With rev-vdW-DF2, we obtain for the ZnCl2 crystal (framework structure, space group P21/c, 12 formula units per primitive cell) a density of 3.079 g/cm^3, a unique-axis cell parameter of 11.157 Å and a lowest Γ-point optical phonon wavenumber of 33 cm-1.

Calculations on polar orthorhombic (Pca21) ZrO2 with Ta on 3.12% of the cation sites and N on 1.56% of the anion sites (no applied stress, one quasirandom Zr31TaO63N supercell, single-domain homogeneous reversal by way of the T phase (P4_2/nmc)) with r2SCAN+rVV10 yield a V/N_cation at the transition state of 33.92 Å3 and a theoretical electronic band gap (at the transition state) of 4.18 eV.

With DD-PBE0, we obtain for the O-site N dopant in a-In2O3 (former O site (4 × In, originally 2.06, 2.08, 2.19, 2.24 Å), E_F at CB edge, vs. 1/2 N2 and 1/2 O2) (remark: a learned potential made the glass; not checked against measurements, and a related check on crystals missed; a single hole may be bound too weakly; one site in one model) an energy required to form the defect in charge state 0 of 5.17 eV.

Calculations on amorphous indium gallium zinc oxide (In:Ga:Zn = 2:1:3 in atomic ratio) with interstitial hydrogen (+1 charge, hydroxyl H on an O linked to Zn at 2.07 Å and In at 2.23, 2.30 Å, next O at 1.88 Å from H) with r2SCAN (remark: a learned potential made the glass; this method's wavenumbers just missed their lab check) yield a harmonic O-H stretching frequency of 3356 cm-1, an oxygen–hydrogen bond length of 0.986 Å and a Bader net charge on hydrogen of 0.60 e.

With rev-vdW-DF2, we obtain for conversion of surface-bound cyclo[CCHCHCHCHCH] to cyclo[CCCHCHCHCH] by O adatoms, with OH* as co-product, on Mo(321) (remark: this method missed its lab check) a ΔE‡ from the separately adsorbed reactants of 1.16 eV.

Calculations on a Ga atom (neighbours O at 1.86, 1.92, 1.95, 1.96 and 2.07 Å; nearest metal Ga at 2.87 Å; 4.39 Å from the defect) at interstitial H (charge 0; as a hydroxyl; nearest metals Ga at 2.1 Å, Ga at 2.4 Å, Ga at 2.6 Å, Ga at 2.9 Å and Ga at 3.4 Å) in a-Ga2O3 with LAK on r2SCAN geometries (remark: a learned potential made the glass; this form is never the stable one in HSE06) yield a s-like net spin within the atom's PAW radius of 0.001 electrons, a p contribution to the atom's net spin in its projector augmented-wave (PAW) sphere of 0.001 electrons and a d-orbital spin population in the atom's PAW sphere of 0.001 electrons.

With r2SCAN+rVV10, we obtain for the etch step (*O)(*Si)(*SiH)SiH + H2O2(g) → (*Si)(*SiH)SiH(OH) + *OOH (H2O2 breaking the Si-O back bond; O inserted in one of its back bonds) on H/Si(100)-(2×1) with H-Si-Si-H dimers (1.18 nm² supercell) a post-reaction outward dipole of the simulation cell minus that of the pre-reaction surface (any gas-phase product excluded) of 0.23 e Å.

Calculations on the aqueous oxidation of the Ge-Ge bond of GeH(GeH3)2-GeH3 (a cluster model of germanium) by peracetic acid (3 further explicit waters, etchant at 1 mol/L, one-step oxidation) with ωB97M-V/SMD//B3LYP-D4 (remark: this method missed its lab check; the change with temperature is unreliable; B3LYP-D4 and ωB97M-V disagree, so the saddle may be misplaced; probably too high, as this functional overestimates saddles with a long O-O bond; ωB97M-V's barriers for Ge and SiGe are far above those from measured etch rates) yield an effective activation Gibbs energy at 80 °C (maximum rise above the lowest preceding minimum, reactants included) of 158.2 kJ mol⁻¹ and a per-bond log10 TST rate (rate in s⁻¹) for 1 M etchant at T = 80 °C of -10.5.

Calculations on an O atom (bonded to 3 Zn; to 4 Zn without the defect; 3.41 Å from the defect) at an O vacancy (charge +2; the missing O was bonded to 1 Ga and 3 Zn; nearest metals Ga at 2.1 Å, Zn at 2.2 Å, Zn at 2.4 Å, Zn at 3.1 Å and Zn at 3.1 Å) in amorphous GaZnO_x (Ga/Zn = 1/2) with LAK on r2SCAN geometries (remark: such values missed their lab check; a learned potential made the glass; the sign means little, as η is near 1) yield a ¹⁷O C_Q of -3.53 MHz.

With PBE0-D3(BJ)//ωB97X-D3(BJ), we obtain for the gas-phase dissociative ionization e⁻ + GeCl2(NCMe) → GeCl2 + MeCN⁺ + 2 e⁻ (NCMe: acetonitrile) (remark: not checked against measurements) a thermodynamic energy threshold E_thr at 0 K of 12.28 eV.

Calculations on an O atom (bonded to C, and to Zn of the surface) of intact adsorbed W(CO)6 on pristine am-InGaZnO4 surface (0.86 nm⁻² coverage) with r2SCAN on r2SCAN+rVV10 geometries (remark: one small patch, and a learned potential made the glass; a bond of the surface opens) yield a Bader charge on O in the ground state of -1.25 e, a Bader atomic charge q(O) in the core-hole final state, hole charge counted of -0.76 e and an increase in the adsorbate's Bader electron population with the core hole (an overestimate of the charge transfer) of 0.29.

Calculations on the gas-phase dissociation SiCl4(NHMe2)⁻ → SiCl4⁻ + HNMe2 with ωB97M-V//ωB97X-D3(BJ) (remark: not checked against measurements) yield a ΔE_diss(0 K) of 0.27 eV.

With dielectric-dependent range-separated hybrid r2SCAN, we obtain for Nb_Ti defect in a free-standing TiS3 monolayer (remark: a charge is only barely stable; such values missed their lab check) a (−/0) acceptor level above the valence band of 1.50 eV, a (−/0) acceptor level below the conduction band of 0.01 eV and a defect level ε(0/-1) with respect to the vacuum level of -4.53 eV.

Calculations on one Kr atom in amorphous Si40O40N18C10H14 cell representing SiOCN with 11 at.% H (at the limiting constriction of one cell, ringed by 11 Si, 2 C, 2 N and 7 O atoms, centre 2.29 Å from the nearest atom of the unperturbed matrix, nearest contact Kr–H at 2.47 Å) with r2SCAN on r2SCAN+rVV10 geometries (remark: not checked against measurements; the glass is a bond-switching model) yield a permeation activation energy E_P (maximum along the most favorable pathway through the glass, measured from the free gas) of 0.81 eV and an activation energy for diffusion, from the most stable site to the top of the easiest path through the glass of 0.91 eV.

Calculations on the aqueous cleavage of the Ga-N bond of Ga(OH)2(H2O)-NHGa(OH)2(H2O) (a cluster model of GaN) by water (3 further explicit waters, in pure water, hydrolysis) with ωB97M-V/SMD//B3LYP-D4 (remark: this method missed its lab check; includes the metal's uptake of water; the metal may hold too few waters; forms with a further bridge, which can be much lower, were left out) yield a Gibbs energy change ΔG for forming the prereaction complex from the separated reactants at 25 °C of -7.3 kJ mol⁻¹, an activation free energy ΔG‡ for breaking the Ga-N bond at 25 °C (referenced to infinitely separated reactants) of 53.2 kJ mol⁻¹ and a Gibbs energy ΔG of the post-reactive complex relative to the reactants at infinite separation (25 °C) of -23.1 kJ mol⁻¹.

Calculations on Si-site W at the (110) twin boundary in NiSi (MnP structure type) (X_Si substitutional at the GB, distance to GB plane 1.0 Å, one X atom per 0.68 nm²) with r2SCAN (remark: not checked against measurements) yield a segregation energy relative to a substitutional site in bulk NiSi (negative = favorable segregation) of -0.60 eV.